Compound & Symmetry & Case & measured & Theory & Remark & Result \\
\hline
β-FeB & No. 62 & biaxially strained by +2.4% in the (001) plane & unstrained FeB (Pnma): saturation moment per atom = 0.56 μB (extrapolated to 0 K) & MS2 & - & net magnetization 0.60 Bohr magnetons per atom \\
calcite-type MgCO3 & - & +3% (0001) biaxial strain, out-of-plane dimension fixed & unstrained MgCO3 (magnesite, R-3c): refractive index = 1.65 (at 589 nm, mean of the principal indices), size of the birefringence = 0.202 (single crystal, at 589 nm) & GGA-PBE & - & lowest q = 0 optical phonon frequency ν_opt (minus sign if imaginary) 180.9 cm-1; average electronic part of the relative permittivity 2.726; static refractive index n(0) averaged over directions 1.651; birefringence (n_e − n_o) -0.205 \\
CaInCrF6 & P321 & - & - & r²SCAN & - & largest atomic spin magnetic moment 2.890 Bohr magnetons \\
Y2HfGeO7 & Cm & - & - & HSE06@PBE & - & theoretical minimum direct band gap 6.123 eV \\
zincblende BP & - & - & a = 4.538 Å, density = 2.97 g/cm³ (cubic) & r²SCAN & - & length of lattice vector a 4.532 Å; theoretical density 2.982 g cm⁻³; ⟨d_NN⟩ 1.962 Å \\
PbTe & P63/mmc & -1.5% biaxial strain in the (0001) plane & unstrained PbTe (rocksalt, Fm-3m): smallest direct gap = 0.32 eV (300 K, direct) & GW (G0W0 from PBE) & doubtful: the step to a band edge, which was taken from another method's bands, may not hold here & theoretical minimum direct band gap 0.480 eV \\
trigonal AgCuAl3 & No. 156 & - & - & SCAN & - & density of states N(E) averaged over approximately E_F ± 0.2 eV 0.258 states/eV per atom \\
orthorhombic Pd2Au & No. 63 & 8 GPa & - & r²SCAN & - & density of states N(E) averaged over approximately E_F ± 0.2 eV 1.093 states/eV per atom \\